First-principles data

formula  system  method  remark  result
amorphous oxide of In and Ga in the atomic ratio 2:1  O atom (bonded to 3 In at 2.06 to 2.10 Å), defect-free quenched configuration #6  LAK on r²SCAN geometries  such values missed their lab check; a learned potential made the glass  ¹⁷O quadrupolar coupling constant C_Q 4.67 MHz
amorphous oxide of Ga and Zn in the atomic ratio 5:1  O atom (bonded to 3 Ga; 2.79 Å from the defect) (the lower in coupling of 2 such) at an O vacancy holding one H (charge +1; as H on metal; the missing O was bonded to 3 Ga; nearest metals Ga at 1.7 Å, Ga at 2.3 Å, Ga at 2.5 Å, Ga at 2.9 Å and Ga at 3.3 Å)  r²SCAN  such values missed their lab check; a learned potential made the glass  ¹⁷O quadrupolar coupling constant C_Q 5.31 MHz; asymmetry ηQ of the quadrupole coupling tensor 0.19
amorphous In-Zn oxide (In:Zn = 1:2)  O atom (bonded to 1 In and 3 Zn; 2.94 Å from the defect) at an O vacancy holding one H (charge +1; as H on metal; the missing O was bonded to 1 In and 3 Zn; nearest metals Zn at 1.7 Å, Zn at 2.0 Å, Zn at 2.3 Å, In at 2.8 Å and In at 3.1 Å)  LAK on r²SCAN geometries  such values missed their lab check; a learned potential made the glass; includes a lasting rearrangement of the glass  ¹⁷O quadrupolar coupling constant C_Q -1.53 MHz
amorphous oxide of Ga and Zn in the atomic ratio 2:1  O atom (bonded to 2 Ga and 1 Zn; 2.65 Å from the defect) at an O vacancy holding two H (charge 0; as two H on metals; the missing O was bonded to 3 Ga; nearest metals Ga at 1.8 Å, Ga at 2.1 Å, Ga at 2.2 Å, Zn at 3.4 Å and Ga at 3.5 Å)  r²SCAN  such values missed their lab check; a learned potential made the glass  ¹⁷O quadrupolar coupling constant C_Q 5.40 MHz; asymmetry ηQ of the quadrupole coupling tensor 0.16
amorphous In-Ga-Zn oxide (In:Ga:Zn = 2:1:2)  O atom (bonded to 3 In and 1 Zn; 3.77 Å from the defect) at interstitial H (charge +1; as a hydroxyl; nearest metals Zn at 2.5 Å, Zn at 2.6 Å, In at 2.8 Å, In at 2.8 Å and In at 3.2 Å)  LAK on r²SCAN geometries  such values missed their lab check; a learned potential made the glass; includes a lasting rearrangement of the glass  ¹⁷O quadrupolar coupling constant C_Q -2.50 MHz
amorphous oxide of In and Ga in the atomic ratio 1:5  O atom (bonded to 1 In and 2 Ga at 1.82 to 2.39 Å), defect-free quenched configuration #5  r²SCAN with semicore states  such values missed their lab check; a learned potential made the glass  ¹⁷O quadrupolar coupling constant C_Q 5.13 MHz
amorphous In-Ga-Zn oxide (In:Ga:Zn = 3:2:1)  O atom (bonded to 2 Ga and 1 Zn; 2.72 Å from the defect) at an O vacancy (charge 0; the missing O was bonded to 1 Ga and 3 Zn; nearest metals Zn at 1.6 Å, Ga at 1.7 Å, Zn at 2.3 Å, Zn at 2.5 Å and In at 3.2 Å)  r²SCAN  such values missed their lab check; a learned potential made the glass  ¹⁷O quadrupolar coupling constant C_Q 5.07 MHz; asymmetry ηQ of the quadrupole coupling tensor 0.80
amorphous In-Ga-Zn-O (In:Ga:Zn = 5:1:6)  O atom (bonded to 1 In and 3 Zn at 1.92 to 2.27 Å), defect-free quenched configuration #6  r²SCAN with semicore states  such values missed their lab check; a learned potential made the glass; the sign means little, as η is near 1  ¹⁷O quadrupolar coupling constant C_Q 1.13 MHz
amorphous oxide of In and Ga in the atomic ratio 1:2  O atom (bonded to 3 Ga at 1.86 to 1.91 Å), defect-free quenched configuration #3  LAK on r²SCAN geometries  such values missed their lab check; a learned potential made the glass  ¹⁷O quadrupolar coupling constant C_Q 4.17 MHz
amorphous Ga-Zn oxide (Ga:Zn = 1:2)  O atom (bonded to 2 Ga and 1 Zn; 2.73 Å from the defect) at an O vacancy with one H 2.4 Å away (charge -1; as H on metal; the missing O was bonded to 1 Ga and 3 Zn; the metals nearest to the vacant site are Zn at 1.6 Å, Ga at 1.8 Å, Zn at 2.0 Å, Zn at 2.5 Å and Zn at 3.5 Å)  HSE06 on r²SCAN geometries  such values missed their lab check; a learned potential made the glass; metals trap two of the electrons, and in HSE06 such forms are almost never as stable as charge +1  ¹⁷O quadrupolar coupling constant C_Q 5.37 MHz
amorphous oxide of In and Zn in the atomic ratio 5:1  O atom (bonded to 3 In and 1 Zn; 3.94 Å from the defect) at an O vacancy (charge 0; the missing O was bonded to 3 In; nearest metals In at 1.6 Å, In at 1.9 Å, In at 2.1 Å, In at 3.6 Å and In at 3.6 Å)  HSE06 on r²SCAN geometries  such values missed their lab check; a learned potential made the glass  ¹⁷O quadrupolar coupling constant C_Q 4.21 MHz
amorphous In-Ga-Zn-O (In:Ga:Zn = 1:4:1)  O atom (neighbours Ga at 1.81 Å (which has 4 O), Zn at 1.99 Å (4 O), In at 2.26 Å (5 O); 2.53 Å from the defect) at an O vacancy holding two H (charge 0; as two H on metals; the missing O was bonded to 1 In, 1 Ga and 1 Zn; nearest metals Zn at 2.1 Å, Ga at 2.2 Å, In at 2.6 Å, Ga at 2.8 Å and Zn at 3.1 Å)  HSE06 on r²SCAN geometries  such values missed their lab check; a learned potential made the glass  ¹⁷O quadrupolar coupling constant C_Q 4.05 MHz; asymmetry ηQ of the quadrupole coupling tensor 0.57
amorphous In-Ga-Zn-O (In:Ga:Zn = 2:1:3)  O atom (bonded to 2 In and 2 Zn; 3.27 Å from the defect) at an O vacancy holding two H (charge +2; as one H on metal and a hydroxyl; the missing O was bonded to 1 Ga and 3 Zn; nearest metals Zn at 1.9 Å, Zn at 2.0 Å, Zn at 2.3 Å, Ga at 3.1 Å and Zn at 3.4 Å)  LAK on r²SCAN geometries  such values missed their lab check; a learned potential made the glass  ¹⁷O quadrupolar coupling constant C_Q 1.42 MHz
amorphous In-Ga-Zn-O (In:Ga:Zn = 2:3:1)  O atom (bonded to 1 Ga and 2 Zn; 3.44 Å from the defect) at an O vacancy (charge 0; the missing O was bonded to 1 In and 2 Ga; nearest metals Ga at 1.6 Å, In at 1.7 Å, Ga at 2.8 Å, Ga at 3.2 Å and Ga at 3.6 Å)  LAK on r²SCAN geometries  such values missed their lab check; a learned potential made the glass; includes a lasting rearrangement of the glass  ¹⁷O quadrupolar coupling constant C_Q 3.54 MHz
amorphous oxide of In and Zn in the atomic ratio 1:5  O atom (bonded to 4 Zn; 3.18 Å from the defect) at an O vacancy holding two H (charge +2; as one H on metal and a hydroxyl; the missing O was bonded to 2 In and 2 Zn; nearest metals Zn at 1.9 Å, Zn at 1.9 Å, In at 2.6 Å, In at 2.9 Å and Zn at 3.3 Å)  r²SCAN  such values missed their lab check; a learned potential made the glass  ¹⁷O quadrupolar coupling constant C_Q -1.76 MHz; asymmetry ηQ of the quadrupole coupling tensor 0.64
non-crystalline Ga2O3  O atom (neighbours Ga at 1.87 Å (which has 4 O), Ga at 1.88 Å (4 O), Ga at 1.92 Å (4 O); 2.56 Å from the defect) at an O vacancy holding one H (charge +1; as H on metal; the missing O was bonded to 3 Ga; nearest metals Ga at 1.9 Å, Ga at 2.2 Å, Ga at 2.6 Å, Ga at 2.7 Å and Ga at 2.9 Å)  r²SCAN  such values missed their lab check; a learned potential made the glass  ¹⁷O quadrupolar coupling constant C_Q 6.20 MHz; asymmetry ηQ of the quadrupole coupling tensor 0.14
amorphous In-Ga-Zn-O (In:Ga:Zn = 1:2:1)  O atom (bonded to 2 Ga and 1 Zn; 2.67 Å from the defect) at an O vacancy (charge +2; the missing O was bonded to 2 Ga and 1 Zn; nearest metals Ga at 2.5 Å, Zn at 2.7 Å, Ga at 2.7 Å, Ga at 2.9 Å and Ga at 3.1 Å)  LAK on r²SCAN geometries  such values missed their lab check; a learned potential made the glass  ¹⁷O quadrupolar coupling constant C_Q 5.43 MHz
amorphous oxide of In and Ga in the atomic ratio 1:1  O atom (bonded to 3 Ga; 2.71 Å from the defect) at an O vacancy with one H 3.2 Å away (charge -1; as H on metal; the missing O was bonded to 1 In and 2 Ga; the metals nearest to the vacant site are In at 1.7 Å, Ga at 1.7 Å, Ga at 2.2 Å, Ga at 2.6 Å and Ga at 3.5 Å)  r²SCAN  such values missed their lab check; a learned potential made the glass; metals trap two of the electrons, and in HSE06 such forms are almost never as stable as charge +1; includes a lasting rearrangement of the glass  ¹⁷O quadrupolar coupling constant C_Q 5.58 MHz; asymmetry ηQ of the quadrupole coupling tensor 0.81
amorphous In-Ga-Zn-O (In:Ga:Zn = 1:1:2)  O atom (bonded to 1 In and 3 Zn at 1.90 to 2.58 Å), defect-free quenched configuration #7  r²SCAN with semicore states  such values missed their lab check; a learned potential made the glass  ¹⁷O quadrupolar coupling constant C_Q 1.77 MHz
amorphous In-Zn oxide (In:Zn = 1:3)  O atom (bonded to 2 In and 2 Zn; 3.07 Å from the defect) at interstitial H (charge -1; as H on metal; nearest metals Zn at 1.6 Å, In at 1.9 Å, Zn at 2.4 Å, Zn at 3.1 Å and Zn at 3.4 Å)  LAK on r²SCAN geometries  such values missed their lab check; a learned potential made the glass; usually not the lowest form at this charge  ¹⁷O quadrupolar coupling constant C_Q -3.52 MHz
amorphous In-Ga oxide (In:Ga = 3:1)  O atom (bonded to 4 In; 3.46 Å from the defect) at interstitial H (charge +1; as a hydroxyl; nearest metals Ga at 2.2 Å, In at 2.6 Å, In at 3.0 Å, Ga at 3.1 Å and In at 3.2 Å)  r²SCAN  such values missed their lab check; a learned potential made the glass  ¹⁷O quadrupolar coupling constant C_Q 1.80 MHz; asymmetry ηQ of the quadrupole coupling tensor 0.89
amorphous oxide of Ga and Zn in the atomic ratio 1:1  O atom (neighbours Ga at 1.83 Å (which has 4 O), Zn at 1.91 Å (4 O), Zn at 1.94 Å (3 O); 3.03 Å from the defect) at an O vacancy (charge 0; the missing O was bonded to 1 Ga and 2 Zn; nearest metals Ga at 1.5 Å, Zn at 1.6 Å, Zn at 1.8 Å, Zn at 2.9 Å and Zn at 3.8 Å)  r²SCAN  such values missed their lab check; a learned potential made the glass  ¹⁷O quadrupolar coupling constant C_Q 5.52 MHz; asymmetry ηQ of the quadrupole coupling tensor 0.75
amorphous In-Ga-Zn-O (In:Ga:Zn = 3:1:1)  O atom (bonded to 2 In and 1 Zn; 3.92 Å from the defect) at an O vacancy with one H 3.9 Å away (charge -1; as H on metal; the missing O was bonded to 2 In and 1 Zn; the metals nearest to the vacant site are Ga at 1.1 Å, Zn at 1.8 Å, Zn at 2.0 Å, In at 3.3 Å and Zn at 3.4 Å)  LAK on r²SCAN geometries  such values missed their lab check; a learned potential made the glass; it may ionize in a larger cell; metals trap two of the electrons, and in HSE06 such forms are almost never as stable as charge +1  ¹⁷O quadrupolar coupling constant C_Q 4.36 MHz
amorphous oxide of In and Zn in the atomic ratio 2:1  O atom (bonded to 3 In and 2 Zn; to 2 In and 2 Zn without the defect; 3.51 Å from the defect) at an O vacancy (charge +2; the missing O was bonded to 3 In and 1 Zn; nearest metals In at 2.3 Å, Zn at 2.4 Å, In at 2.7 Å, In at 2.8 Å and In at 3.0 Å)  HSE06 on r²SCAN geometries  such values missed their lab check; a learned potential made the glass; includes a lasting rearrangement of the glass; the sign means little, as η is near 1  ¹⁷O quadrupolar coupling constant C_Q 2.90 MHz